compound	method	minimum atom–atom distance between film and substrate [Å]	dipole-induced potential shift at the interface [eV]
tetragonal TiGa3(001) on top of hexagonal InN(11-20)	r²SCAN+rVV10	1.85	-0.08